When orthorhombic ZrCoSi3 in Cmmm is calculated with SevenNet-0 (machine-learned potential), the formation energy from the elements is -0.64 eV per atom. We ran MACE-MPA-0 (machine-learned potential) on CaCuSb in P63/mmc and found that its formation energy from the elements is -0.68 eV per atom.